Computed values

crystal & symmetry & case & functional & remark & result \\
\hline
a-GaZnO (Ga:Zn = 1:1) & - & Zn atom (bonded to 4 O; 3.28 Å from the defect) at an O vacancy holding one H (charge +1; as H on metal; the missing O was bonded to 2 Ga and 1 Zn; nearest metals Ga at 1.6 Å, Ga at 2.0 Å, Zn at 2.5 Å, Zn at 3.1 Å and Zn at 3.3 Å) & HSE06 on r²SCAN geometries & such values missed their lab check; a learned potential made the glass & ⁶⁷Zn C_Q -18.8 MHz \\
•Ge≡Ge3 defect near the GeO$_{2}$/Ge(001) interface & - & 1.5 Å into the Ge from interface 2, total charge 0, reaction: Ge• + H2 → Ge-H + H & r2SCAN meta-GGA & one path at one site in one model; not checked against measurements & reaction energy ΔE$_{r}$ with non-interacting reactants and non-interacting products 1.57 eV \\
reaction TaI* → Ta* + I* on Si-terminated TaSi$_{2}$(10$\bar{1}$2) precovered with 15.7 Si per nm² & - & 1.53 nm² cell & r²SCAN+rVV10//rev-vdW-DF2 & the same calculation in rev-vdW-DF2 missed its lab check on clean surfaces' barriers; the surface itself rearranges; the layer rearranges into a lower form than its reference; an adsorbed state may be short-lived; counts from the reactant's rearranged layer; the top may be too high, as its layer is in a higher form than the reactant's; the layer is metastable & reverse E$_{a}$ relative to isolated adsorbed products 0.30 eV \\
antipolar orthorhombic (Pbca) HfO2 with Sc on 12.5% of the cation sites and Mo on 6.25% of the cation sites & - & stress-free, one quasi-random Hf26Sc4Mo2O64 cell & r²SCAN+rVV10 & not checked against measurements & total energy relative to the ferroelectric orthorhombic phase (Pca21) -9.5 meV per formula unit \\
ZnO(0001) (wurtzite, hydroxylated, 5.6 bridging OH/nm²) & - & surface O atom (bonded to H and Zn, and to Al of the adsorbate; donating an H bond to O; 0.6 Å above the adsorbate-free surface's top heavy atom) beside reacted AlEt3 (split into C4H10Al (on O) and C2H5 (on Zn)), coverage 0.92 per nm² & r²SCAN ΔSCF on r²SCAN+rVV10 geometries & its lab check passed, but had no case like this; the slab has an unscreened polarization field; other products may be lower & screening component of the substrate-referenced oxygen 1s binding-energy shift 1.32 eV \\
trigonal Ta$_{2}$C & P$\bar{3}$m1 & vacancy-assisted La migration, on Ta's site, paired with a vacancy of Ta & r2SCAN meta-GGA & not checked against measurements & solute–vacancy binding energy (positive = attractive) 2.98 eV \\
amorphous InGaZnO4 of low density (4.75 g/cm³) & - & H atom (neighbours Zn at 1.58 Å (which has 3 O); nearest O at 2.53 and 3.04 Å; H at 1.54 Å) at two interstitial H from a split H2 (charge 0; as one H on metal and a hydroxyl; the metals nearest to either H are Zn at 1.6 Å, Ga at 2.5 Å, Zn at 2.5 Å, Ga at 3.2 Å and In at 3.7 Å) & HSE06 on r²SCAN geometries & such values missed their lab check, which had only other elements; a learned potential made the glass & ²H NMR quadrupolar coupling parameter C_Q 0.063 MHz; asymmetry parameter of the nuclear quadrupole interaction 0.23 \\
amorphous In-Zn oxide (In:Zn = 1:2) & - & Zn atom (bonded to 4 O at 1.90 to 2.06 Å), defect-free, quenched sample 4 & r²SCAN with semicore states & such values missed their lab check; a learned potential made the glass & ⁶⁷Zn C_Q -19.0 MHz \\
hydroxylated bixbyite In$_{2}$O$_{3}$(111) bearing 3.4 bridging OH groups per nm² & - & reaction O-H* + SiCl4 → O-SiCl3* + HCl (first ligand exchange), 1.78 nm² cell & r²SCAN+rVV10 & this method missed its lab check on barriers; a barrierless path may exist; a higher saddle may lie on the way; the saddle covers only a later part of the step; the saddle covers only part of the step & reverse activation barrier E$_{a}$,r with respect to the adsorbed products 0.00 eV \\
an In vacancy near the interface of Al2O3 on As-terminated In0.5Ga0.5As(001) & - & 8.4 Å into the In0.5Ga0.5As from interface 2, the lower As-terminated (001) face of In0.5Ga0.5As against Al2O3, at a site bonded to 4 As & HSE06 hybrid DFT & one site in one model; a metastable level; a broken-symmetry spin state; this method missed its lab check & thermodynamic charge-state transition energy (-1/-2) from the valence band top of In$_{0.5}$Ga$_{0.5}$As 0.34 eV; thermodynamic transition level (-1/-2), energy below the conduction band edge of In$_{0.5}$Ga$_{0.5}$As 0.18 eV; ε(-1/-2) − E$_{VBM}$, a-Al$_{2}$O$_{3}$ 3.93 eV; (-1/-2) charge transition level below the CBM of amorphous Al$_{2}$O$_{3}$ 1.51 eV \\
single Bi atom adsorbed on clean GaN(10$\bar{1}$0) & - & - & transition-state theory on PBEsol with r²SCAN+rVV10's prefactor & the same calculation in r2SCAN+rVV10 missed its lab check on barriers & adatom hop rate per path along the easy diffusion direction at 25 °C 23 s⁻¹; adatom hop rate per path along the easy diffusion direction at 100 °C 3600 s⁻¹; adatom hop rate per path along the easy diffusion direction at 250 °C 1.1e+06 s⁻¹; adatom hop rate per path along the easy diffusion direction at 400 °C 2.7e+07 s⁻¹ \\
2H-AlN & - & H interstitial defect adjacent to a Ti substitutional on Al, net spin 1 μB at charge +1 and 0 μB at charge 0, in a metastable form at charge +1 & r²SCAN + one-dimensional multiphonon theory with HSE06 coupling & one charge is never the lowest (negative U); such values missed their lab check badly, and real capture can be far faster & direct MPE hole capture cross section at 300 K (initial charge 0) 8e-16 cm² \\